Computed values

Q: What does DFT-HSE06 give for monoclinic Ba2Zn2PBiO in Cm?
A: The mean distance from the Bi site to its 3 nearest neighbours is 2.790 Å.

Q: What does HSE06+D3 give for monoclinic BiSe2 in C2/m?
A: The mean distance from the Bi site to its 3 nearest neighbours is 2.851 Å.